## removal of NC4H8 from gaseous BCl2(NC4H8) to leave BCl2, ligand: pyrrolidino
ωB97M-V//ωB97X-D3(BJ) results
remark: not checked against measurements
ΔE_diss(0 K): 5.47 eV

## gas-phase dissociation SeCl(OtBu) → SeCl + OtBu
r2SCAN-D4//ωB97X-D3(BJ) results
remark: not checked against measurements
ΔE_diss(0 K): 2.28 eV

## gas-phase dissociation AsMe2(OiPr) → AsMe(OiPr) + CH3
ωB97M-V//ωB97X-D3(BJ) results
remark: not checked against measurements
ΔE_diss(0 K): 2.68 eV

## PH(NiPr2) + H channel of gas-phase PH2(NiPr2) dissociation
PBE0-D3(BJ)//ωB97X-D3(BJ) results
remark: not checked against measurements
ΔE_diss(0 K): 2.94 eV